DFT results

LiCaFeO3 (C2) was studied in PBEsol+DMFT, where its largest lasting moment of a d shell in the paramagnet equals 4.716 μB and its largest instantaneous moment of a d shell equals 4.742 μB.
Sr2BiSbO4BrCl (Pm, no. 6) (at 4 GPa) was studied in DFT (PBEsol), where its mean electron effective mass equals 0.73 electron masses.
A sheet of CdI2 was studied in DFT (PBEsol), where its electron affinity equals 3.83 eV.
In2AsP (P4/mmm) was studied in RPA@r2SCAN, where its energy relative to the P4/nmm order equals 7.576 meV/atom.
Within HSE06 hybrid DFT, YInOTe2 (P4/nmm, no. 129) is found to have a computed band gap of 0.00 eV.
Within PET-OMAD-S (machine-learned potential), Li2Ta2Se3S (P3m1) is found to have a shear modulus (Hill average) of 47.12 GPa, a Young's modulus (Hill average) of 116.5 GPa, an elastic constant C11 of 164.0 GPa, an elastic constant C12 of 55.22 GPa, an elastic constant C13 of 35.30 GPa and an elastic constant C33 of 105.0 GPa.
Li3PO4 (I-42m, no. 121) was studied in r2SCAN meta-GGA, where its mean electron effective mass equals 0.62 electron masses.
La8Sb2Te4SeS (C2/m, no. 12) was studied in r2SCAN meta-GGA, where its density of states within about 0.4 eV of the Fermi level equals 0.529 states/eV per atom, its shear modulus (Hill average) equals 31.56 GPa, its Young's modulus (Hill average) equals 80.62 GPa, its Poisson's ratio (Hill average) equals 0.277, its longitudinal speed of sound in a polycrystal equals 4.042 km/s and its transverse speed of sound in a polycrystal equals 2.244 km/s.
C22H8S6 (P-1, no. 2) (at 1 GPa) was studied in rVV10, where its lowest optical phonon at the zone centre (negative if imaginary) equals 36.30 cm⁻¹.
TiPd2Ag4 (C2/m, no. 12) was studied in DFT (PBEsol), where its density of states within about 0.2 eV of the Fermi level equals 0.483 states/eV per atom.
Within HSE06 hybrid DFT, a nanosheet of Cs2O is found to have a computed band gap of 1.27 eV.
Sr2YScPd4Zn4 (C2/m, no. 12) was studied in r2SCAN meta-GGA (remark: doubtful: the result may have an error that comes from the set-up or the analysis), where its mean distance from the Pd site to its first shell of neighbours equals 2.695 Å.